DFT results

amorphous Si3N4 with 4.3 NH2 and 4.3 NH per nm², reaction N-H* + MoO2Cl2 → N-MoO2Cl* + HCl at a full inhibitor layer of 2,2,6,6-tetramethyl-3,5-heptanedione (enol) (bound by Hthd + NH2* → C11H19O2* + NH3; 1.7 per nm²), less one molecule per cell,, 1.16 nm² cell, gas at 10 Pa / transition-state theory on HSE06-D3(BJ)//r²SCAN+rVV10 (remark: not checked against measurements; its edge-sharing tetrahedra may be unusually reactive; one patch of a glass that a learned potential made; the reference layer relaxed to a lower form; the slab has a lower form; with estimated vibrations) / base-10 logarithm of the per-site net rate in s⁻¹ at 250 °C, assuming no competing reactions 2.5 / base-10 logarithm of the per-site net rate in s⁻¹ at 400 °C, assuming no competing reactions 2.1 / base-10 logarithm of the per-site net rate in s⁻¹ at 550 °C, assuming no competing reactions 1.7
amorphous In-Ga-Zn oxide (In:Ga:Zn = 2:1:1), In atom (neighbours O at 2.06, 2.16, 2.17 and 2.21 Å; H at 1.78 Å; nearest metal Zn at 3.09 Å; 1.78 Å from the defect) at interstitial H (charge -1; as H on metal; nearest metals In at 1.8 Å, In at 2.3 Å, Zn at 2.4 Å, Zn at 3.0 Å and Zn at 3.1 Å) / HSE06 on r²SCAN geometries (remark: such values missed their lab check, which had only other elements; a learned potential made the glass; usually not the lowest form at this charge) / quadrupole coupling constant C_Q of ¹¹⁵In 209 MHz / EFG asymmetry parameter η 0.70
beta-moly disilicide, Ru interstitial / HSE06 / nearest-neighbour distance d_NN of Ru (neighbour: Si), charge -2 2.11 Å
zircon-type hafnium(IV) silicate, H interstitial, charge 0, spin 1/2, about C2 symmetry, nucleus: Hf with 8 O at 2.11 to 2.26 Å, 4.14 Å from the atom with the most spin, mean of 2 alike / HSE06 (remark: this charge is never the stable one; the isotropic part lacks core polarization) / ¹⁷⁷Hf principal hyperfine coupling constant (smallest in magnitude) 11.6 MHz / ¹⁷⁷Hf A-tensor eigenvalue of intermediate magnitude 11.6 MHz / hafnium-177 hyperfine interaction tensor eigenvalue farthest from zero 14.7 MHz
H-terminated Si(001)-(2×1) under +3.0% biaxial strain, neutral C atom on Si's site, surface supercell of 2.51 nm² / rev-vdW-DF2//r²SCAN+rVV10 (remark: r2SCAN+rVV10 missed its lab check) / segregation energy from the ninth to the top atomic layer, negative if favourable -0.99 eV / E(layer 2) − E(layer 9) -0.39 eV / energy change on moving the atom from the ninth to the third layer, between dimer rows 0.50 eV / energy of the atom in the third layer under a dimer row relative to the ninth layer -0.60 eV / E_seg, 9th → 4th layer, between dimer rows (negative if favorable) 0.29 eV / E(layer 4, under a dimer row) − E(layer 9) -0.42 eV
gas-phase reaction Nb(NtBu)(NEt2)3 + H2O → Nb(NtBu)(NEt2)2(OH) + HNEt2 / ωB97M(2)//PBE0-D3(BJ) (remark: not checked against measurements) / enthalpy change of the reaction at 298 K -47.1 kJ mol⁻¹
Ni(100) surface carrying 4.2 adsorbed nitrogen atoms per nm², with no termination before adsorption, reaction 1/2 N2(g) → N(surface), cell area 0.96 nm² / RPBE//r²SCAN+rVV10 (remark: r2SCAN+rVV10 missed its lab check; its electronic state is in doubt) / ΔE_r averaged over coverage from 0 to this value -0.57 eV / ΔE_r averaged over the coverage interval starting at 1.0 nm⁻² and ending at this coverage -0.58 eV
atomic O adsorbed on fluorinated bixbyite In2O3(111), with 10.1 F per nm², coverage 0.56 per nm² / r²SCAN+rVV10 (remark: one of several forms of this termination; a bond of the surface opens) / net charge of the adsorbed species by Bader partitioning -0.56 e / vacuum level shift upon adsorption 0.18 eV / absolute value of the Hirshfeld magnetic moment on the adsorbate 0.00 μ_B